First-principles data

Cu3La2AlO6 (C2/m) | PBE+U | directionally averaged hole effective mass (harmonic mean): 2.541 m0